DFT results

transition-state theory on optB88-vdW//r2SCAN+rVV10 run on clean (111) facet of Cu, reaction HfCl4 → HfCl3* + Cl* at a full inhibitor layer of isopropanol (bound by iPrOH → C3H7O* + ½ H2; 3.4 per nm²), less one molecule per cell,, at a gas pressure of 10 Pa, in a 1.48 nm² simulation cell (remark: not checked against measurements; a lower path may exist; the product can fall back, so it assumes a further step that takes 1 s; with estimated vibrations) finished: log10 of net reaction events per site per second at 150 °C, disregarding competing reactions = -5.0, log10 of net reaction events per site per second at 250 °C, disregarding competing reactions = -6.4, log10 of net reaction events per site per second at 350 °C, disregarding competing reactions = -7.3